Simulation summary

* ordered Ga$_{0.5}$Al$_{0.5}$N (space group I-42d, #122): CHGNet 0.3.0+D3(BJ) (machine-learned potential) average volume per atom 11 Å^3/atom
* MgAuSb (space group F-43m, #216): PBEsol average volume per atom 22 Å^3/atom
* K2CoF2Br2 (space group C2/m), +1% biaxial strain in the (001) plane: r2SCAN average volume per atom 23 Å^3/atom
* TiAs$_2$O$_6$F$_2$ (space group P-3m1, #164): SevenNet-l3i5+D3(BJ) (machine-learned potential) average volume per atom 14 Å^3/atom